Calculations on a-Zn0.8Hf0.2O1.2 on top of GaN with r2SCAN (remark: a learned potential made the glass) yield a gate dielectric density of 6.319 g/cm³ and a high-frequency dielectric constant of the insulator of 3.960.
Calculations on amorphous Be0.6Ge0.4O1.2N0.13 on InAs with r2SCAN (remark: a learned potential made the glass; this method failed its lab check) yield a gate dielectric density of 3.443 g/cm³ and a high-frequency dielectric constant of the insulator of 2.899.
With r2SCAN, we obtain for amorphous Al0.5Y0.5O1.29N0.14 on GaN (remark: a learned potential made the glass) a gate dielectric density of 4.053 g/cm³ and a high-frequency dielectric constant of the insulator of 3.421.
Calculations on a-La0.6Ta0.4O1.38N0.35 on top of GaN with r2SCAN (remark: a learned potential made the glass) yield a gate dielectric density of 6.923 g/cm³ and a high-frequency dielectric constant of the insulator of 4.540.